## La2Pt5Al3 [Ibam]
r2SCAN results
mean Bader charge (La): 1.66 e
mean Bader charge (Pt): -1.81 e
mean Bader charge (Al): 1.91 e

## TaNb2Al2 [P4/mbm]
r2SCAN results
mean Bader charge (Ta): 0.13 e
mean Bader charge (Nb): 0.23 e